Crystal & Space group & Case & Functional & Remark & Result \\
\hline
indium monosulfide & P63/mmc & nanosheet, thickness of 2 layers & PBE+D3(BJ) & - & ionization potential 6.1 eV \\
Ti-W-Cu compound Ti2W2Cu & Cm & neutral W vacancy (V_W) (site 2 of 2), 25-site supercell, all Δμ = 0 relative to the elemental phases & SevenNet-0 (machine-learned potential) & doubtful: it relaxed to a cell whose proportions differ from the given one's by over 8% & formation energy 2.0 eV \\
fluorite calcium fluoride & - & (111) surface, d_slab = 12.6 Å & r²SCAN & - & mean distance to the nearest neighbour 2.345 Å; distance between the film's outermost nuclei 11.00 Å; shortest distance between two atoms 2.338 Å \\
Pd2SeTe & P-6m2 & - & SevenNet-l3i5 (machine-learned potential) & - & formation energy -0.3 eV/atom \\
Ge3Si3N8 & R3 & C dopant on a N site (C_N) (next to 3 Si), site fraction 1/16 & HSE06@PBE & doubtful & calculated widest gap near the Fermi level 2.205 eV \\
tungsten molybdenum telluride (WMoTe4) & Pmn21 & - & rev-vdW-DF2 & doubtful: it includes the strain energy of another functional's geometry & formation energy -0.1 eV/atom \\
LaOBiS2 & P4/nmm & sheet, 1 layer & LDA & - & electron affinity 4.6 eV \\
tantalum niobium nitride (TaNb2N3) & R32 & neutral Ta vacancy (V_Ta), -1% biaxial strain in the (0001) plane, 24-atom supercell & HSE & doubtful & net spin moment of the cell 0.250 μB; largest spin moment on one atom 0.035 μB \\
tin copper sulfide (SnCuS2) & P4mm & nanosheet, 1L & rev-vdW-DF2 & - & calculated band gap 0.0 eV \\
magnesium cadmium oxide (Mg3CdO4) & Pm-3m & - & GGA-PBEsol & - & volume 11 Å³/atom \\
NaLiNb2O6 & R3 & N substituting for O (site 1 of 2), 1 in 24 & GGA-PBEsol & - & lattice constant a 5.285 Å; lattice constant c 14.87 Å; mean distance from the doped site to its nearest neighbour 1.989 Å; change in volume per atom 0.481 % \\
SiH & P-3m1 & - & PBE0@PBE & doubtful: differences from other cells or methods may come from unequal k-meshes, smearings or other settings & calculated smallest direct gap 3.541 eV \\